Calculated properties

Crystal & Space group & Case & Theory & Remark & Result & measured \\
\hline
Ge3 O7 Zn1 & No. 5 & - & rigid-ion Morse (force field) & - & lowest zone-centre optic mode frequency (negative when imaginary) 26.66 cm-1 & - \\
Hf1 S1 Se1 & No. 164 & +3% isotropic strain within the (0001) plane & PBE+D3(BJ) & - & lowest zone-centre optic mode frequency (negative when imaginary) 16.40 cm-1 & - \\
selenium & No. 152 & - & PET-OMAD-S+D3(BJ) (machine-learned potential) & - & lowest zone-centre optic mode frequency (negative when imaginary) 123.9 cm-1 & - \\
rhombohedral BiAlO3 & No. 161 & external pressure of 2.5 GPa & PET-MAD-S 1.6 (machine-learned potential) & - & lowest zone-centre optic mode frequency (negative when imaginary) 77.83 cm-1 & - \\
ordered BeTe0.5S0.5 & No. 115 & - & DFT (PBE) & - & lowest zone-centre optic mode frequency (negative when imaginary) 158.5 cm-1; mean high-frequency relative permittivity 6.521 & - \\
ZrCrN2 & R-3m & - & MACE-MPA-0 (machine-learned potential) & - & lowest zone-centre optic mode frequency (negative when imaginary) 132.7 cm-1 & - \\
O6 Pb1 Sr1 Ti2 & No. 25 & - & MACE-MPA-0 (machine-learned potential) & - & lowest zone-centre optic mode frequency (negative when imaginary) 70.26 cm-1 & - \\
ZnSnO2 & P4mm & - & PBE+D3(BJ) & - & lowest zone-centre optic mode frequency (negative when imaginary) 144.7 cm-1 & - \\
As1 Ca1 In1 & No. 156 & - & DFT (PBE) & - & lowest zone-centre optic mode frequency (negative when imaginary) 120.4 cm-1 & - \\
potassium magnesium hydride & No. 221 & - & SevenNet-l3i5 (machine-learned potential) & - & lowest zone-centre optic mode frequency (negative when imaginary) 175.3 cm-1 & - \\
dhcp palladium & No. 194 & +2% isotropic strain within the (0001) plane & GFN1-xTB (tight binding) & - & lowest zone-centre optic mode frequency (negative when imaginary) 31.18 cm-1 & - \\
ordered Ge1.5Si1.5N4 & No. 146 & - & PET-OMat-S (machine-learned potential) & - & lowest zone-centre optic mode frequency (negative when imaginary) 168.5 cm-1 & - \\
ordered Ba0.5Sr0.5Sb2O6 & No. 10 & - & MACE-MPA-0 (machine-learned potential) & - & lowest zone-centre optic mode frequency (negative when imaginary) 63.64 cm-1 & - \\
Ti4C3Si MAX phase & - & - & PET-MAD-S 1.6 (machine-learned potential) & - & lowest zone-centre optic mode frequency (negative when imaginary) 74.85 cm-1 & - \\
chalcopyrite copper gallium diselenide & - & - & DFT (PBE) & - & lowest zone-centre optic mode frequency (negative when imaginary) 62.55 cm-1 & - \\
ScNbAs2 & P-6m2 & - & SevenNet-0+D3(BJ) (machine-learned potential) & - & lowest zone-centre optic mode frequency (negative when imaginary) 76.12 cm-1 & - \\
ordered Ge0.75Sn0.25 & No. 164 & +0.8% isotropic strain within the (0001) plane & GFN1-xTB (tight binding) & - & lowest zone-centre optic mode frequency (negative when imaginary) 30.14 cm-1 & - \\
NbIrAl2 & I-4m2 & - & MACE-MPA-0 (machine-learned potential) & - & lowest zone-centre optic mode frequency (negative when imaginary) 103.6 cm-1 & - \\
Mo4S5Se3 & P3m1 & -1% biaxial strain in the (0001) plane & r2SCAN+D3(BJ) & - & lowest zone-centre optic mode frequency (negative when imaginary) 19.15 cm-1 & - \\
Cr3Si-type Ta3Si & - & - & DFT (PBEsol) & - & lowest zone-centre optic mode frequency (negative when imaginary) 43.44 cm-1 & - \\
ordered HgS0.5Se0.5 & No. 160 & - & DFT (PBEsol) & - & lowest zone-centre optic mode frequency (negative when imaginary) 22.30 cm-1 & - \\
P1 Pt2 & No. 129 & - & SevenNet-l3i5 (machine-learned potential) & doubtful: it relaxed to a cell whose proportions differ from the given one's by over 8% & lowest zone-centre optic mode frequency (negative when imaginary) -40.75 cm-1 & - \\
ordered ZnSe0.5Te0.5 & No. 187 & - & MACE-MPA-0 (machine-learned potential) & - & lowest zone-centre optic mode frequency (negative when imaginary) 27.10 cm-1 & - \\
hexagonal LaCl3 & P63/m & +1.2% biaxial strain in the (0001) plane & DFT (PBE) & - & lowest zone-centre optic mode frequency (negative when imaginary) 76.58 cm-1; mean high-frequency relative permittivity 3.696; long-wavelength index of refraction (isotropic average) 1.923; optical birefringence (extraordinary minus ordinary) 0.100 & unstrained LaCl3 (P63/m): refractive index 1.9 (at 335 nm, at emission peak wavelength); unstrained LaCl3 (hexagonal, P63/m): electronic permittivity 3.71 (single crystal, along c, IR reststrahlen reflection fit) \\